With PBE0-D3(BJ)//ωB97X-D3(BJ), we obtain for gaseous ZnCl(NC4H8) (name: chloro(pyrrolidino)zinc) (remark: not checked against measurements) a vertical ionization energy of 7.85 eV, an adiabatic ionization energy of 7.43 eV, an adiabatic electron affinity of 0.62 eV and an anion vertical detachment energy of 1.83 eV.

With harmonic transition-state theory on rev-vdW-DF2, we obtain for the elementary step CH3NCH* → CH3NC* + H* on the Al-terminated (110) surface of γ-TiAl (remark: this method missed its lab check on barriers) a log10 of the forward rate constant in s⁻¹ (200 °C) of 11.7, a log10 of the forward rate constant in s⁻¹ (300 °C) of 12.0, a log10 of the forward rate constant in s⁻¹ (400 °C) of 12.2 and a log10 of the backward rate constant in s⁻¹ (300 °C, per site at unit coverages) of 7.5.

Calculations on the surface reaction between CoCl2* and BH2* giving CoCl* and BH2Cl* on cobalt (0001) with rev-vdW-DF2 (remark: this method puts whole depositions too far uphill) yield a reaction energy (each species adsorbed separately) of 0.31 eV.

With DD-r²SCAN, we obtain for the nitrogen interstitial in InGaZnO4 (indium gallium zinc oxide) (space group P2/m, monoclinic) (ordered cations, spin moment of 1 μB in the +2 charge state and 2 μB in the +1 charge state, with the +2 state in a metastable geometry) (remark: one charge is never the lowest (negative U)) a mass-weighted displacement ΔQ between the charge states (+2/+1) of 5.33 amu^½ Å and a largest displacement of an atom between the charge states (+2/+1) of 0.39 Å.

Calculations on the tetragonal (P42/nmc) phase of Hf0.5Zr0.5O2 doped with Dy on 6.25% of cation sites, with 1.56% of the O sites vacant for charge compensation (zero pressure, one Hf15Zr15Dy2O63 SQS) with GGA-PBEsol (remark: the same calculation in r2SCAN+rVV10 missed its lab check) yield a mean static permittivity (at fixed strain) of 49.4, a lowest principal static permittivity (at fixed strain) of 22.3, a middle principal static permittivity (at fixed strain) of 56.8 and a highest principal static permittivity (at fixed strain) of 69.0.

With ωB97X-D3(BJ), we obtain for the gas-phase ligand exchange SiHCl3 + Al(N(CH3)2)3 → SiCl3N(CH3)2 + AlH(N(CH3)2)2 a Si-N distance (new bond in the first product) of 1.68 Å, a Si-N Mayer bond order (new bond in the first product) of 1.27, a Hirshfeld charge on the Si in the first product of 0.38 e, a Al-H distance (new bond in the second product) of 1.58 Å, a Al-H Mayer bond order (new bond in the second product) of 0.98 and a Hirshfeld charge on the Al in the second product of 0.53 e.

With LDA on PBEsol geometries, we obtain for ZrSi in the amorphous state (structure obtained by quenching the liquid) (remark: a learned potential made the glass) a density of states at the Fermi level of 0.54 states/(eV atom) and an energy above the Cmcm crystal of 0.340 eV/atom.

With ωB97M-V/SMD//B3LYP-D4 with no outer waters, we obtain for [Cu(CHN4)(H2O)2] (solvent: water) (T-shaped, singlet, ligand bound by 1 ring N; ligand, in any protonation state: tetrazolate) (remark: a structure keeps a stray imaginary mode) a HOMO energy of -9.024 eV, a LUMO energy (may be a diffuse state) of 0.622 eV, a continuum solvation energy of -117.5 kJ/mol and a dipole moment of 14.90 D.

Calculations on layered hexagonal Al0.67Sc0.33N doped with 12.5 cat% In, held flat (zero pressure, one Al26Sc16In6N48 SQS) with r²SCAN+rVV10 (remark: not checked against measurements) yield a lattice constant a of 3.482 Å and a lattice constant c of 4.381 Å.

With r²SCAN, we obtain for Cu (copper) (space group Fm-3m, cubic) (under (111)[11-2] shear, all other stress components relaxed) a true shear stress (at 15.8% shear strain) of 2.29 GPa and a true shear stress (at 17.5% shear strain) of 2.18 GPa.

With rev-vdW-DF2//r²SCAN+rVV10, we obtain for the reaction [C4H12NSi]H* + Hf(NMe2)4 → [C4H12NSi]Hf(NMe2)3* + HNMe2 (Hf(NMe2)4 = tetrakis(dimethylamido)hafnium) at a full inhibitor layer of bis(dimethylamino)dimethylsilane (bound by SiMe2(NMe2)2 + 2 H* → SiC4H13N* + C2H7N; 2.0 per nm²), less one molecule per cell, on amorphous WO3 with 4.1 × 10¹⁴ OH/cm² (model of W native oxide) (1.46 nm² surface unit cell) (remark: not checked against measurements; one patch of a glass that a learned potential made) a transition-state energy (relative to the separated reactants) of 0.00 eV, an activation barrier (from the adsorbed state) of 0.83 eV, a reaction energy (from the separated reactants to the adsorbed products) of -0.71 eV and a reaction energy (from the separated reactants to the separated products) of -0.06 eV.

Calculations on gaseous n-C3F7OCF=CF2 (name: perfluoro(propyl vinyl ether)) with r²SCAN-D4//ωB97X-D3(BJ) (remark: this method's mean absolute error is over its lab check's limit) yield a vertical ionization energy of 10.10 eV and an adiabatic electron affinity of 0.56 eV.

Calculations on O_i defect in amorphous In-Ga oxide, cation ratio In:Ga = 3:1 (at a site where it relaxes in charge state 0 to a peroxide ion, with O–In bonds of 2.09 and 2.23 Å on one O and 2.20 and 2.22 Å on the other) with HSE (remark: a learned potential made the glass; not checked against measurements, and a related check on crystals missed; a single hole may be bound too weakly; one site in one model) yield a transition level below conduction band (0/-1) of 0.08 eV, a transition level below conduction band (-1/-2) of 0.90 eV, a transition level above valence band (0/-1) of 2.13 eV and a transition level above valence band (-1/-2) of 1.31 eV.

Calculations on a C atom (bonded to 2 H, O and C) of intact adsorbed BuOH on Ru(0001) slab with an ordered (2×2) overlayer of O adatoms in threefold hcp positions (¼ monolayer) (adsorbate coverage of 0.99 per nm²) with r²SCAN ΔSCF on r²SCAN+rVV10 geometries (remark: not checked against measurements) yield a core-level C 1s binding-energy shift (relative to C bonded to 2 H, O and C in gaseous BuOH, after adding the adsorbate-free surface's work function) of -0.69 eV, an initial-state part of the C 1s shift (relative to C bonded to 2 H, O and C in gaseous BuOH, after adding the adsorbate-free surface's work function) of 1.37 eV and a final-state (screening) part of the C 1s shift (relative to C bonded to 2 H, O and C in gaseous BuOH, after adding the adsorbate-free surface's work function) of -2.06 eV.

Calculations on AgCl → Ag + Cl (gas phase) with ωB97M-V//ωB97X-D3(BJ) (remark: not checked against measurements) yield a bond dissociation energy at 0 K of 3.32 eV.

Calculations on a 2-atom molybdenum nucleus on the clean InP(110) surface (putative global minimum, including any reaction with the surface) with r²SCAN+rVV10 (remark: this method missed its lab check; an atom lies within the surface; it reacts with the surface, and a lower structure may well be missing) yield a binding energy per atom against isolated adatoms (positive if bound) of 0.50 eV, an energy per atom relative to the bulk metal of 2.04 eV and a binding energy per atom against free atoms (positive if bound) of 3.95 eV.

Calculations on monoclinic HfO2, space group P21/c, doped with barium (3.12% of cation sites) and containing 1.56% compensating oxygen vacancies (in-plane cell vectors of the polar phase's (001) plane scaled by -3% biaxial strain, own orientation of lowest energy, one special quasi-random Hf31BaO63 cell) with r²SCAN+rVV10 yield a density of 10.470 g/cm³ and an effective polar phonon frequency of 362 cm-1.

Calculations on the gas-phase formation of TiCl4 and CH4 from Ti(CH3)Cl3 and HCl by protonolysis with r²SCAN-D4//ωB97X-D3(BJ) (remark: the same calculation in ωB97M-V missed its lab check on transition metals' reaction enthalpies) yield a reaction enthalpy at 298 K of -167.7 kJ/mol.

With HSE06 band edges on the r²SCAN+rVV10 line-up, we obtain for a shorted Hf0.5Zr0.5O2-based FeCAP (Pca21 phase, (111) orientation) with Rh(111) electrodes (6 cation layers, ordered cation arrangement, fcc rhodium pseudomorphic to the film, single ferroelectric domain, abrupt junctions, P relative to centrosymmetric cubic fluorite) (remark: this method missed its lab check) an electron barrier (interface that the polarization points away from) of 2.48 eV, an electron barrier (interface that the polarization points toward) of 2.58 eV, a hole barrier (interface that the polarization points away from) of 3.27 eV and a hole barrier (interface that the polarization points toward) of 3.17 eV.

Calculations on an adlayer of Cp on Si/Ti-terminated C54-TiSi2(131) (axes a < b < c) (1.11 nm² surface supercell) with rev-vdW-DF2 (remark: a forced packing, past saturation) yield a work function (4.5 per nm²) of 4.00 eV, a mean Bader charge per adsorbate (4.5 per nm²) of -0.60 e, a work function (5.4 per nm²) of 3.74 eV and a mean Bader charge per adsorbate (5.4 per nm²) of -0.68 e.

Calculations on P substituting for Si at the coincidence interface of C54 TiSi2(001) with Si-terminated 3C-SiC(111) (one solute atom per 0.59 nm², matched at 3:7 surface cells, rotated by 10.7°, SiC strained by 1.6% and 1%, with a the shortest axis and c the longest) with GGA-PBEsol (remark: the same calculation in r2SCAN missed its lab check; an idealized interface, with no sites tried inside the SiC; includes a transfer of charge that parted faces wouldn't have) yield a Rice-Wang change in the work of separation per solute atom (negative if embrittling) (solute on the SiC fracture surface) of -0.59 eV.

Calculations on the tin–vacancy pair in diamond cubic elemental silicon (total magnetic moment 1 μB for q = -1 and 0 μB for q = -2) with DD-r²SCAN (remark: it has rearranged away from the named sites; such values missed their lab check) yield a vertical emission energy if radiative (electron capture at charge -1) of 0.14 eV, a vertical photoionization energy (electron release from charge -2) of 0.24 eV, a vertical emission energy if radiative (hole capture at charge -2) of 0.90 eV and a vertical photoionization energy (hole release from charge -1) of 1.00 eV.

Calculations on the dissociation of an isolated TaFCl molecule into TaCl and F⁻ upon capture of a free electron with B2GP-PLYP-D3(BJ)//ωB97X-D3(BJ) (remark: not checked against measurements; includes a large, rough spin-orbit shift; a ground state's spin is unsure; spin-contaminated) yield a thermochemical threshold energy at 0 K of 3.31 eV.

With GGA-PBEsol, we obtain for the band of the scissor of NH2 bonded to two Si (one mode per cell) at the reacting site before the step N-MoF5* + NH3 → N-MoF4(NH2)* + HF (earlier: MoF6 binds at N-H and loses F as HF; one surface proton had also moved) on β-Si3N4(0001) with 6.0 NH2 and 6.0 NH per nm² (1.5 nm² cell) (remark: not checked against measurements) an infrared intensity (per cell, field normal to the surface) of 11 km/mol.

Calculations on the etch step (*O)3Si(NH2) + HCl(g) → (*O)2SiCl(NH2) + *OH (HCl breaking the Si-O back bond) on α-cristobalite SiO2(101) at a single-silanol coverage of 4.9 groups/nm² (1.63 nm² supercell) with RPBE//r²SCAN+rVV10 (remark: r2SCAN+rVV10 missed its lab check on barriers) yield an activation barrier (from the adsorbed state) of 1.65 eV, a transition-state energy (relative to the separated reactants) of 1.60 eV, a reverse barrier of -0.08 eV and an overall barrier (largest rise from any state to a later one) of 1.73 eV.

With r²SCAN+rVV10, we obtain for a free-standing (110) slab of tetragonal (P42/nmc) HfO2 with 6 cation layers (indices based on a 3.6 × 3.6 × 5.2 Å unit cell, +3% in-plane biaxial strain, no adsorbates, symmetry imposed) (remark: not checked against measurements; keeps its phase only while its symmetry is held; the k-mesh can miss a band edge) an electron affinity (from the bulk band edge, mean of both faces) of 2.93 eV.

Calculations on *MoOF → *MoF + *O on Mo(110) predosed with nitrogen to 7.1 atoms nm⁻² (1.12 nm² surface supercell) with rev-vdW-DF2 (remark: this method puts whole depositions too far uphill; the layer rearranges into a higher form than its reference, and a lower one may exist) yield a reaction energy (each species adsorbed separately) of -0.63 eV.

With ωB97M-V//ωB97X-D3(BJ), we obtain for formation of the H⁺ fragment ion from gaseous SnH(NH2)⁺ by neutral loss of Sn(NH2) (remark: not checked against measurements) a dissociation energy at 0 K of 7.66 eV.

Calculations on layered hexagonal Al0.75Sc0.25N doped with 8.33 cat% B, held flat (in-plane lattice fixed to that of wurtzite (0001) at +3% biaxial strain, one Al32Sc12B4N48 special quasirandom structure) with GGA-PBEsol (remark: not checked against measurements) yield an energy relative to the wurtzite film of 84.9 meV per formula unit.

With ωB97M-V/SMD//B3LYP-D4, we obtain for aqueous-phase hydrolysis by H2O of the Si–N bond of the SiO_xN_y model cluster Si(OSiH3)3-NHSiH3 (model with 3 extra explicit waters, reacting associatively in pure water) (remark: this method missed its lab check; in ωB97M-V/SMD it lies below a neighboring minimum, so is no barrier from that side) a Gibbs energy of the third transition state relative to the separated reactants (H transfer, 25 °C) of 78.7 kJ/mol.

With transition-state theory with Eckart tunneling on ωB97M-V//ωB97X-D3(BJ), we obtain for the gas-phase reaction HfCp2Cl2 + SiF(OH)(OSiH3)2 → Hf(OSiF(OSiH3)2)Cp2Cl + HCl (second reactant: a molecular model of a silanol beside a fluoride; surface modeled: silica) (remark: not checked against measurements; overstated, as the saddle lies below the reactants) a log10 of the rate constant in cm³ molecule⁻¹ s⁻¹ (100 °C, high-pressure limit) of -18.0, a log10 of the rate constant in cm³ molecule⁻¹ s⁻¹ (200 °C, high-pressure limit) of -18.0, a log10 of the rate constant in cm³ molecule⁻¹ s⁻¹ (300 °C, high-pressure limit) of -18.0 and a log10 of the rate constant in cm³ molecule⁻¹ s⁻¹ (400 °C, high-pressure limit) of -18.0.

Calculations on gaseous Ru(CO)(CNMe) (name: carbonyl(methyl isocyanide)ruthenium) with ωB97M-V//ωB97X-D3(BJ) (remark: a ground state's spin is unsure) yield a change in the cation's energy on relaxing from the neutral's geometry of -0.46 eV and a change in the anion's energy on relaxing from the neutral's geometry of -0.39 eV.